DFT results

1. hcp elemental barium (101̄0) (space group P6₃/mmc, No. 194), 3.8 Å thin film: HSE06 hybrid DFT (remark: doubtful: it includes the strain energy of another functional's geometry) surface energy σ 0.4 J/m^2
2. tetragonal Au₅AgZn₄ (110) (space group P4/mmm, No. 123), 4.3 Å thin film: r2SCAN meta-GGA surface energy σ 0.9 J/m^2